{"formula": "dissociation of TaF3* into TaF2* and F* on N-terminated ε-TaN(10-11)", "xc": "rev-vdW-DF2", "d(Ta–F) at the transition state for the bond being cleaved [angstrom]": 2.92, "abs(ν_imag) at the TS, rigid slab [cm⁻¹]": 104, "transition-state net Bader charge of the adsorbate [e]": -0.21, "ZPVE correction to the forward barrier height [eV]": -0.01}
{"formula": "TaF* + H* → Ta* + HF* on the aluminum-terminated (110) surface of Al3Ta", "xc": "rev-vdW-DF2", "remark": "the saddle is only one stage's, and another may be higher; DFT didn't follow the whole path", "d(Ta–F) at the transition state for the bond being cleaved [angstrom]": 3.70, "transition-state F–H distance for the bond being formed [angstrom]": 0.95, "abs(ν_imag) at the TS, rigid slab [cm⁻¹]": 40, "transition-state net Bader charge of the adsorbate [e]": -0.49, "ZPVE correction to the forward barrier height [eV]": 0.06}
{"formula": "TaF* + * → Ta* + F* on Si-terminated TaSi2(10-12), with * a surface site", "xc": "rev-vdW-DF2", "d(Ta–F) at the transition state for the bond being cleaved [angstrom]": 2.84, "abs(ν_imag) at the TS, rigid slab [cm⁻¹]": 51, "transition-state net Bader charge of the adsorbate [e]": -0.21, "ZPVE correction to the forward barrier height [eV]": -0.01}